Computed values

[HSE06] tetragonal Nb5Ge3, +0.5% biaxial strain in the (100) plane: calculated electronic band gap = 0.0 eV; vs measured: unstrained Nb5Ge3 (I4/mcm): band gap = 0 eV (a metal, no gap)
[vdW-DF-cx] Nb6Cr5Ni [Immm]: calculated electronic band gap = 0.0 eV
[WC] HgZr2Mo [P4/mmm], on the lattice of MgZr2Mo: calculated electronic band gap = 0.0 eV
[HSE06+D3(BJ)] C8H16N2O8S2 [P-1], at 6 GPa: calculated electronic band gap = 4.3 eV
[HSE06] CsSnBiBr6 [P312]: calculated electronic band gap = 3.3 eV
[HSE06] chromium sesquioxide [Immm], spins parallel: calculated electronic band gap = 2.7 eV; vs measured: Cr2O3 (R-3c): band gap = 3.3 eV (mostly optical)
[HSE06] BaPdGa [P21/c], on the lattice of CaPdGa: calculated electronic band gap = 0.0 eV
[AM05] Sn2LaTaO6 [R-3]: calculated electronic band gap = 2.4 eV